With r²SCAN+rVV10, we obtain for Nd$_2$B$_6$O$_{10}$(OH)$_4$·H$_2$O (C2/c, #15) a m$_e$*[001] of 2.6 m₀ and an electron effective mass along the b axis of 2.8 m₀.